First-principles data

- ScTa4C4 in I4/m, (100) surface: DFT-r2SCAN electron work function 3.29 eV
- PtRhSbTe₃ in P2₁, #4, (001) surface plane: r2SCAN+rVV10 electron work function 4.72 eV
- Ti₄Fe₃Co in R3̄m, #166, (123̄8) surface plane: DFT-r2SCAN electron work function 3.75 eV
- Ba₄Cu₃Te₃ in P3̄m1, #164, (011̄2) surface plane: DFT-r2SCAN electron work function 3.03 eV
- La3GeTe2 in I4/mmm, (001) surface: DFT-r2SCAN electron work function 3.10 eV
- K₃Cu₃W₂S₇ in P2₁, #4, (100) surface plane: DFT-r2SCAN electron work function 3.96 eV
- ThTc₃B₂ in P6/mmm, #191, (303̄1) surface plane: DFT-r2SCAN electron work function 3.91 eV
- Ti₅Si₃C in P6₃/mcm, #193, (112̄0) surface plane: DFT-r2SCAN electron work function 4.64 eV
- NbPtAl in P6₃/mmc, #194, (0001) surface plane: DFT-r2SCAN electron work function 3.88 eV
- HfCoGa₅ in P4/mmm, #123, (112) surface plane, no spin: DFT-r2SCAN electron work function 4.58 eV
- L10 PtZn, (102) surface plane: DFT-r2SCAN electron work function 4.58 eV
- PdPtIn₂ in P4/mmm, #123, (111) surface plane: DFT-r2SCAN electron work function 4.51 eV